DFT results

1. RbNbSeS2 (#36): r²SCAN net magnetic moment 0.00 μB per atom
2. Li5Zn4Si4 (R3m): r2SCAN+rVV10 net magnetic moment 0.00 μB per atom
3. L21 TiMnCo2: r²SCAN net magnetic moment 1.25 μB per atom
4. Cs4PdGa5 (I4mm): r²SCAN net magnetic moment 0.00 μB per atom
5. Na2LiTaS4 (#121): r²SCAN net magnetic moment 0.00 μB per atom
6. LaBi3S6 (#14): r2SCAN+rVV10 net magnetic moment 0.00 μB per atom
7. Ag3AuSe2 (#67): HSE06 net magnetic moment 0.00 μB per atom
8. NaPo (#194): r2SCAN+rVV10 net magnetic moment 0.00 μB per atom
9. Na2LiScH6 (R3): r²SCAN net magnetic moment 0.00 μB per atom
10. Na2PtS2 (#71): r2SCAN+rVV10 net magnetic moment 0.00 μB per atom
11. ScOI (#12): r2SCAN+rVV10 net magnetic moment 0.00 μB per atom
12. LiTcAl2 (#225): r²SCAN net magnetic moment 0.00 μB per atom
13. LiHo2In (Fm-3m): r²SCAN (remark: 4f moments left out) net magnetic moment 0.06 μB per atom
14. Pd7Be (#146): PBEsol net magnetic moment 0.00 μB per atom
15. AcPd3 (#194): r²SCAN net magnetic moment 0.00 μB per atom
16. Mn3B4 (#71): r²SCAN net magnetic moment 1.00 μB per atom
17. TbFe2B2 (#139): PBEsol (remark: 4f moments left out) net magnetic moment 0.00 μB per atom
18. NaLa3I4 (#164): r2SCAN+rVV10 net magnetic moment 0.00 μB per atom
19. Si4O7S (#160): r2SCAN+rVV10 net magnetic moment 0.00 μB per atom
20. HgSb4Se7 (#12): r2SCAN+rVV10 net magnetic moment 0.00 μB per atom
21. Hg2(CN)Cl (P4/nmm): r2SCAN+rVV10 net magnetic moment 0.00 μB per atom
22. Na3Ga3S4 (#12): r²SCAN net magnetic moment 0.00 μB per atom
23. Ba2MgTeO6 (#225): HSE06 net magnetic moment 0.00 μB per atom
24. IrAs2 (#205): r²SCAN net magnetic moment 0.00 μB per atom
25. CaZr3As4 (#221): r²SCAN net magnetic moment 0.00 μB per atom
26. GaS (#12): r2SCAN+D4 net magnetic moment 0.00 μB per atom
27. Li2TiNb3N6 (#25): r²SCAN net magnetic moment 0.00 μB per atom
28. TlSmSe2 (R-3m): r2SCAN+rVV10 (remark: 4f moments left out) net magnetic moment 0.00 μB per atom
29. KBeF3 (#62): r2SCAN+rVV10 net magnetic moment 0.00 μB per atom
30. MgNb2O6 (#146): r²SCAN net magnetic moment 0.00 μB per atom
31. RbAuC4 (#166): r2SCAN+rVV10 net magnetic moment 0.00 μB per atom
32. Na3MgPd2Hg4 (#127): PBEsol net magnetic moment 0.00 μB per atom